DFT (r2SCAN) run on orthorhombic Mg3Sr3CaBa5 (Cmm2, orthorhombic) finished: average distance between Ca and its 13 nearest neighbours = 4.089 Å